Simulation summary

| Compound | Symmetry | Theory | Formation enthalpy [eV per atom] | measured |
|---|---|---|---|---|
| Li₃TaO₄ | C2/m | r2SCAN+rVV10 | -2.71 | - |
| CsTl(NO3)2 | R3m | DFT-r2SCAN | -0.82 | - |
| HfTi₂S₆ | C2/m | r2SCAN+D4 | -1.60 | - |
| Sn4SeBr6 | Cm | r2SCAN+rVV10 | -0.73 | - |
| RbHgScTe₃ | Cmcm | DFT-r2SCAN | -1.03 | - |
| BiAl(BO₃)₂ | C2 | r2SCAN+D3 | -2.47 | - |
| CsGa₂AsS₂ | P-4m2 | DFT-r2SCAN | -0.90 | - |
| CsRuHgAs | Cmce | DFT-r2SCAN | -0.40 | - |
| Mo₃Be | Pm-3n | r2SCAN+rVV10 | 0.01 | - |
| CsAl₂Ge₃SiTe₂ | Amm2 | DFT-r2SCAN | -0.34 | - |
| B₂TeO₆ | P2₁/c | DFT-r2SCAN | -1.60 | - |
| KSbTe₂ | R-3m | r2SCAN+rVV10 | -0.61 | - |
| monoclinic CoAs₂ | - | DFT-r2SCAN | -0.28 | formation enthalpy -92.1 kJ/mol |
| PdIn₂Te₃ | P-3m1 | DFT-PBEsol | -0.29 | - |
| LaSCl | P4/nmm | r2SCAN+D4 | -2.67 | - |
| Ce₃Te₄ | I-43d | DFT-r2SCAN | -1.77 | formation enthalpy -1140 kJ/mol (calorimetry) |